interstitial O near the interface of amorphous HfO2 on amorphous Al2O3, 1.7 Å into the amorphous Al2O3 from interface 1, bonded to 2 Al + 1 Hf at charge +2, bonded to 3 Al at charge -2 by HISS (remark: one site in one model; a metastable level in HSE06; its depth differs with its charge; the same calculation in HSE06 missed its lab check) → E(0/-1) − EV, with EV of amorphous HfO₂ 3.13 eV
interstitial O atom in the vicinity of the a-HfO₂/a-SiO₂ interface, 4.0 Å from interface 1 in a-SiO₂, bonded to 2 O for q = +2 and to 3 Hf for q = -2 by r2SCAN meta-GGA (remark: one site in one model; the defect moves or rebonds away from this site; not converged with the cell's size; its depth differs with its charge; the same calculation in HSE06 missed its lab check) → E(0/-2) − EV, with EV of amorphous HfO₂ 0.67 eV
interstitial O near the interface of amorphous HfO2 on monolayer WSe2, 0.2 Å into the monolayer WSe2 from interface 1, bonded to 1 Hf + 1 Se at charge 0, bonded to 3 Hf at charge -2 by HSE06+D3(BJ) (remark: one site in one model; one charge is only metastable; the defect moves or rebonds away from this site; not converged with the cell's size; its depth differs with its charge; this method missed its lab check) → E(-1/-2) − EV, with EV of amorphous HfO₂ 1.08 eV, separation between the amorphous HfO₂ conduction-band edge and the -1/-2 trap level, EC − Et 4.48 eV